Simulation summary

Crystal  Symmetry  Case  Theory  Remark  Result
NiAl(110) with 1.1 chlorine atoms per square nanometre on the terrace  -  etch step *AlCl + *Cl → AlCl2(g) (the Al is an adatom, and takes Cl from the terrace), surface area of 0.92 nm² per cell  r2SCAN+rVV10  not checked against measurements; a higher saddle may lie on the way  activation energy barrier 0.13 eV; reverse barrier height referenced to the adsorbed products 0.47 eV
otherwise clean (2×1)-Si(001) with a lone As atom right below the active site  -  reaction H* + H* → H2(g) (recombinative desorption) at neighbouring atoms of two dimers in one row (Si-H and Si-H), A = 2.36 nm² per surface cell  rev-vdW-DF2//r2SCAN+rVV10  r2SCAN+rVV10 missed its lab check on barriers; a bare dimer is flat rather than buckled in some state; its electronic state is in doubt; the path was followed in a higher electronic state  barrier height 2.30 eV; E$_b$,rev referenced to the adsorbed products 0.04 eV
Y3AlC3  Pmma  r2SCAN structure, axes b < a < c  LAK  without dispersion, so weakly bound layers or chains may lie too far apart  average Fermi velocity 5.37 ×10⁵ m/s
aqueous conversion of [Y(NH2OH)(H2O)7]³⁺ (square antiprismatic, singlet, ligand bound by 1 O on N, protonated at amine N) to [Y(NH2OH)(H2O)6]³⁺ (capped octahedral, singlet, ligand bound by 1 O on N, protonated at amine N)  -  balanced by liquid water; ligand, in any protonation state: hydroxylamine  PBE0-D3(BJ)/SMD//B3LYP-D4 with no outer waters  not checked against measurements  standard Gibbs free energy change at 25 °C 1.8 kJ mol⁻¹